Calculated properties

SmN (Fm-3m) by r2SCAN → avg. Bader charge (Sm) 1.85 e, avg. Bader charge (N) -1.85 e
Ti5PdS10 (P-1) by r2SCAN → V/N 18.8 A^3/atom
Ga4ScLa (P6/mmm) by r2SCAN → average QTAIM atomic volume of La 23.9 Å^3, average QTAIM atomic volume of Sc 12.3 Å^3, average QTAIM atomic volume of Ga 21.4 Å^3
LaPdPtIn (P-3m1) by r2SCAN → imaginary part of the dielectric constant due to interband transitions at 0.5 eV 94, imaginary part of the dielectric constant due to interband transitions at 0.75 eV 49, imaginary part of the dielectric constant due to interband transitions at 1 eV 26, imaginary part of the dielectric constant due to interband transitions at 1.25 eV 16, imaginary part of the dielectric constant due to interband transitions at 1.5 eV 13, imaginary part of the dielectric constant due to interband transitions at 2 eV 8.9
ScY3Li4S8 (R-3m) by r2SCAN → density-of-states mass of conduction electrons 0.65 m_0, conduction band effective density of states Nc at room temperature 1.3e+19 cm^-3, energy separation to the next conduction band 0.07 eV, hole effective mass mp* 0.96 m_0, hole DOS effective mass 2.8 m_0, effective density of states at the valence band edge at room temperature 1.2e+20 cm^-3
GaSrGe (P63/mmc) by r2SCAN → B0 51 GPa
Au3CaSr (Cmcm) by r2SCAN → Au–Au nearest-neighbor distance 2.74 Å, NN Ca–Au separation 3.06 Å, NN Sr–Au separation 3.29 Å
CuNi6Fe2 (C2/m) by r2SCAN → electronic density of states at the Fermi level N(EF) 0.69 per eV per atom